Simulation summary

formula, space group, system, functional, remark, result
wurtzite BeO, P63mc, "Li on Be's site next to interstitial H, charge 0, atom: Be with 4 O at 1.62 to 1.72 Å and 1 Li at 2.16 Å, 2.2 Å from the defect", DFT (r2SCAN), -, QTAIM atomic charge of Be in the ground state 1.72 e; Δq_Bader(Be) relative to the pristine bulk 0.00 e
monoclinic HfO₂, -, "substitutional Si on the Hf site neighboring the Cu interstitial, charge +2, C1 symmetry, local vibrational mode: the only one, mainly a stretch of O-Si", RPBE at r2SCAN's lattice, "its lab check passed, but had no case like this; may lie within the host's longitudinal optical band", mode frequency (harmonic) 828 cm-1
rutile (TiO₂), -, "substitutional Pd on the Ti site, charge -1, spin 1/2, about D2h symmetry, nucleus: Ti with 6 O at 1.88 to 2.01 Å, 2.91 Å from the atom with the most spin, mean of 2 alike", DD-PBE0 on HSE06 geometries, not checked against measurements, nuclear quadrupole coupling constant C_Q of ⁴⁷Ti 20.9 MHz
Co, P63/mmc, "under a constant hydrostatic pressure of 4 GPa, in shear on (0001) along [1-100], other stresses relaxed, stress and strain counted from the hydrostatic state", DFT-PBEsol, -, μ_tot per 2-atom cell (shear strain γ = 0%) 3.12 μB; μ_tot per 2-atom cell (shear strain γ = 1.4%) 3.12 μB; μ_tot per 2-atom cell (shear strain γ = 3.5%) 3.12 μB; μ_tot per 2-atom cell (shear strain γ = 7%) 3.13 μB; μ_tot per 2-atom cell (shear strain γ = 8.8%) 3.14 μB; μ_tot per 2-atom cell (shear strain γ = 9.5%) 3.14 μB